Calculated properties

[r2SCAN meta-GGA] RbHgBiBr3Cl3 (space group P1, triclinic) (remark: without LO-TO splitting): ω_max(Γ) = 240 1/cm
[DFT (PBEsol)] LaSnSbSe6 (space group P312, trigonal) (remark: without LO-TO splitting): ω_max(Γ) = 205 1/cm
[PET-MAD-S 1.6+D3(BJ) (machine-learned potential)] BaMgH2O2At2 (space group Cm, monoclinic) (remark: doubtful: it relaxed to a cell whose proportions differ from the given one's by over 8%; without LO-TO splitting): ω_max(Γ) = 3653 1/cm
[r2SCAN meta-GGA] Sc2RuIn (space group P4/mmm), at 4.5 GPa (remark: without LO-TO splitting): ω_max(Γ) = 312 1/cm
[DFT (PBEsol)] ordered InP0.4As0.4Sb0.2 (space group Cm, monoclinic), uniaxial strain ε = +0.8% along [100] (remark: without LO-TO splitting): ω_max(Γ) = 308 1/cm
[MACE-MPA-0 (machine-learned potential)] TaMoCo2 (space group Pmmm, orthorhombic) (remark: without LO-TO splitting): ω_max(Γ) = 215 1/cm
[DFT (PBEsol)] TiMnCoSn (space group F-43m, cubic), -1.5% equibiaxial strain in (001) (remark: without LO-TO splitting): ω_max(Γ) = 279 1/cm
[HSE06 hybrid DFT] Cs5AgCl4 (space group I4/mmm, tetragonal), uniaxial strain ε = +1.6% along [001] (remark: without LO-TO splitting): ω_max(Γ) = 125 1/cm